We ran r²SCAN+rVV10 on the (0001) surface of K2As in R-3m and found that its work function is 1.59 eV.
When hexagonal Pt$_{5}$Ba in P6/mmm is calculated with DFT-r2SCAN, the shear modulus is 67 GPa and the Young's modulus is 176 GPa.
We ran DFT-r2SCAN on tetragonal Mo$_{2}$MgO$_{4}$ in I-4m2 and found that its density is 6.23 g/cm³, its energy above competing phases is 154 meV/atom and its cohesive energy is 5.58 eV/atom.
When monoclinic RuNi$_{2}$ (310) in C2/m is calculated with DFT-r2SCAN, the adsorption energy of F by r2SCAN is -0.496 eV.